Na8Li(CN2)3(N3)3 (Pm-3m), temperature: 10
functional: self-consistent phonons (a learned potential corrected by r2SCAN, on DFT's structure as the potential relaxed it when warm)
minimum static SCPH frequency in the supercell at 10 K with a machine-learned potential corrected to r2SCAN: 53 cm⁻¹
lowest static phonon frequency among unit-cell-doubling modes at 10 K from SCPH using an r²SCAN-corrected interatomic potential: 53 cm⁻¹
static frequency of the lowest Γ-point optical phonon at 10 K from SCPH with an r2SCAN-corrected potential: 71 cm⁻¹
degree of anharmonicity at 10 K with zero-point vibrations included (SCPH, ML potential corrected to r2SCAN): 0.22
SCPH volume V at T = 10 K with an interatomic potential corrected to the r2SCAN level: 13.21 A^3/atom
vibrational free energy F_vib at T = 10 K (SCPH, r²SCAN-corrected ML potential): 88.6 meV/atom